{"formula": "orthorhombic SrMg14VO16", "sg": "Pmmm", "xc": "r2SCAN+U", "largest spin moment within a sphere [μB]": 2.11}
{"formula": "hexagonal Zr6Bi2Sb", "sg": "P-62m", "xc": "r2SCAN meta-GGA", "electrons per atom (filled shells, Zr 4d)": 3.2, "band centre from the Fermi level (filled shells, Zr 4d) [eV]": -1.95, "electrons per atom (filled shells, Bi 6s)": 1.6, "band centre from the Fermi level (filled shells, Bi 6s) [eV]": -12.07, "electrons per atom (filled shells, Bi 6p)": 3.6, "band centre from the Fermi level (filled shells, Bi 6p) [eV]": -3.82}
{"formula": "cubic Ho6Cu16Al7", "sg": "Fm-3m", "xc": "r2SCAN meta-GGA", "unscreened plasma energy of free electrons [eV]": 2.33, "lowest plasmon [eV]": 14.92, "plasmonic quality −ε1/ε2 at 633 nm": 0.61, "sunlight absorbed by an opaque piece [%]": 35, "daylight through a 10 nm film [%]": 32, "mean interband ε2 from 800 to 2500 nm": 58}
{"formula": "Mg3TiPt4", "sg": "P4/mmm", "xc": "r2SCAN meta-GGA", "field gradient Vzz (Ti) [×10²¹ V/m²]": 0.63, "field gradient's asymmetry (Ti)": 0.00, "quadrupole coupling size (Ti) [MHz]": 3.76, "highest NQR line (Ti) [MHz]": 0.805}